First-principles data

Within DFT (r2SCAN), a Ga atom (bonded to 4 O; 2.79 Å from the defect) at interstitial H (charge -1; as a hydroxyl; nearest metals Ga at 2.4 Å, Ga at 2.5 Å, Zn at 2.5 Å, Ga at 2.8 Å and In at 2.8 Å) in a-InGaZnO4 (cooling rate 3 K/ps) (remark: not checked against measurements; a learned potential made the glass; the structure isn't a minimum in HSE06; metals trap two of the electrons, and in HSE06 such forms are almost never as stable as charge +1; includes a lasting rearrangement of the glass; without the cell's charged background, about 0.2 eV higher per unit of positive charge; with the core hole its sign may differ) is found to have an initial-state Ga 1s core-level binding energy shift relative to the Ga average in the defect-free film of -0.15 eV and a defect-induced initial-state shift in the Ga 1s binding energy of the same atom of 0.01 eV.
Within DFT (r2SCAN), a Ga atom (bonded to 6 O; 3.77 Å from the defect) at interstitial H (charge -1; as H on metal; nearest metals Ga at 1.6 Å, Ga at 2.1 Å, Ga at 2.8 Å, Ga at 2.8 Å and Ga at 3.5 Å) in amorphous Ga2O3 (remark: not checked against measurements; a learned potential made the glass; usually not the lowest form at this charge; without the cell's charged background, about 0.2 eV higher per unit of positive charge; with the core hole its sign may differ) is found to have an initial-state Ga 1s core-level binding energy shift relative to the Ga average in the defect-free film of -0.45 eV and a defect-induced initial-state shift in the Ga 1s binding energy of the same atom of 0.05 eV.